Computed values

| formula | space group | system | method | remark | result | experiment |
|---|---|---|---|---|---|---|
| La2CuAl3 | Cm | - | rVV10 | doubtful: it includes the strain energy of another functional's geometry | formation energy -0.41 eV/atom | - |
| Si6CSn2Ge3 | C2 | +1.6% biaxial strain in the (001) plane | r2SCAN meta-GGA | without LO-TO splitting | highest zone-center phonon frequency 609 cm-1 | - |
| SrCa2As2P | Amm2 | - | HSE06 hybrid DFT | - | formation energy -1.19 eV/atom | - |
| Sc2HfRh2 | P-3m1 | - | HSE06 hybrid DFT | without LO-TO splitting | highest zone-center phonon frequency 250 cm-1 | - |
| ScGaAl2N4 | P3m1 | +1% uniaxial strain along [0001] | DFT (PBEsol) | - | lowest optical phonon at the zone centre (negative if imaginary) 109.5 cm⁻¹; mean lattice thermal conductivity at 300 K 68.73 W/(m K); lattice thermal conductivity across the c axis at 300 K 87.58 W/(m K); lattice thermal conductivity along the c axis at 300 K 31.05 W/(m K); mean lattice thermal conductivity at 300 K with a single isotope of each element 70.22 W/(m K) | - |
| BeCN2 | I-42d | at 3 GPa | evGW0@PBEsol | - | calculated smallest direct gap 7.100 eV | - |
| SiGe3O8 | P-4 | -1.2% biaxial strain in the (001) plane | MACE-MPA-0 (machine-learned potential) | - | volume 16.4 Å³/atom | - |
| silver(I) hexafluoroantimonate | R-3 | at 12 GPa | DFT (PBEsol) | doubtful | lattice constant a 4.953 Å; lattice constant c 13.66 Å; change in volume -31.59 % | - |
| NbTaSi2C4 | P3m1 | - | r2SCAN meta-GGA | - | lowest optical phonon at the zone centre (negative if imaginary) 82.35 cm⁻¹ | - |
| zirconium orthogermanate | Cmmm | at 6 GPa | HSE06 hybrid DFT | - | longest distance from Ge to its first shell of neighbours 1.941 Å; change in volume -2.422 % | - |
| MgS | F-43m | - | DFT (PBEsol) | - | static dielectric constant 6.7 | MgS (rock salt, Fm-3m): static permittivity 11 |
| ZnHfSb | P4/nmm | - | r2SCAN meta-GGA | - | lattice constant a 4.303 Å; lattice constant c 6.817 Å; density 9.619 g/cm³; mean distance to the nearest neighbour 2.787 Å | - |